First-principles data

Compound & Symmetry & Case & Method & Remark & Result \\
\hline
GaS/TeO2 heterobilayer & - & - & r2SCAN+rVV10 & - & Eb 13.8 meV/Å²; van der Waals gap 3.11 angstrom; interface dipole potential step -0.00262 eV \\
Na0.5K0.5TaO3/Ca0.5Ba0.5TiO3 (substrate: Ca0.5Ba0.5TiO3(001)) & - & - & a dielectric-dependent hybrid+SOC & this method failed a lab check: barrier for electrons & ΔEc (Ca0.5Ba0.5TiO3 relative to Na0.5K0.5TaO3) -0.196 eV \\
cubic Ir(111)/cubic AlAs(111)A & - & - & r2SCAN+rVV10 & - & closest atomic contact across the interface 2.35 angstrom; interfacial dipole energy 0.261 eV \\
rhombohedral Ba2PCl(10-14) on top of tetragonal SnO2(110), fit 3 & - & - & r2SCAN+rVV10 with HSE06 band edges & - & ΔEv (Ba2PCl relative to SnO2) 1.98 eV; ΔEc (Ba2PCl relative to SnO2) 0.944 eV \\
zinc gallate spinel & - & (310)-oriented surface & r2SCAN & may be polar & surface energy γ 1.60 J m⁻² \\
orthorhombic Mo2C(010)/fcc Cu(111), fit 3 & - & - & r2SCAN+rVV10 & - & work of separation W_sep 3.72 J m⁻²; closest atomic contact across the interface 2.08 angstrom; contact potential difference -0.490 eV \\
cubic ZnSe(110) on top of cubic Li2S(110) & - & - & r2SCAN+rVV10 with HSE06 band edges & - & ΔEv (ZnSe relative to Li2S) 1.21 eV; ΔEc (ZnSe relative to Li2S) -0.769 eV \\
SrZr0.75Hf0.25O3/KNbO3 on SrZr0.75Hf0.25O3(001) & - & - & a dielectric-dependent hybrid+SOC & - & ΔEv (SrZr0.75Hf0.25O3 relative to KNbO3) -0.795 eV; computed band gap Eg of SrZr0.75Hf0.25O3 6.03 eV; computed band gap Eg of KNbO3 2.69 eV \\
CH/arsenene heterobilayer & - & - & HSE06 with r2SCAN's spin-orbit shift & - & computed band gap Eg of arsenene 2.12 eV; computed band gap Eg of CH 4.32 eV \\
orthorhombic TiSi(210)/bcc Mo(100) & - & - & r2SCAN+rVV10 & - & work of separation W_sep 3.99 J m⁻²; closest atomic contact across the interface 2.38 angstrom; contact potential difference 0.445 eV \\
monolayer GeS contacted by Td-MoTe2 & - & - & r2SCAN+rVV10 & - & ideal work of separation (unrelaxed) 0.311 J m⁻²; equilibrium interlayer distance deq 3.18 angstrom; contact work function 4.79 eV; vacuum-level shift ΔE_vac upon sheet adsorption 0.0494 eV \\
HfNBr/CdPSe3 heterobilayer & - & - & r2SCAN+rVV10 & - & Eb 13.0 meV/Å²; van der Waals gap 3.55 angstrom; interface dipole potential step -0.0400 eV \\
orthorhombic NiSi(001) on orthorhombic Ca2SiO4(100) & - & - & r2SCAN+rVV10 with HSE06 band edges & this method failed a lab check: a barrier's change between two metals on one substrate & n-type Schottky barrier height 1.27 eV; p-type Schottky barrier height 4.66 eV \\
MgS/Ga0.875In0.125As (substrate: Ge(110)) & - & - & HSE06+SOC & - & ΔEv (MgS relative to Ga0.875In0.125As) -2.74 eV; computed band gap Eg of MgS 4.53 eV; computed band gap Eg of Ga0.875In0.125As 1.11 eV \\
Ti3ZnB4 & Pmmm & - & r2SCAN & - & cell volume per atom 10.1 Å3/atom \\
tetragonal CaMoO4(112)/hexagonal MgTe(10-10) & - & - & r2SCAN+rVV10 & - & work of separation W_sep 0.843 J m⁻²; closest atomic contact across the interface 1.95 angstrom; interfacial dipole energy -1.10 eV \\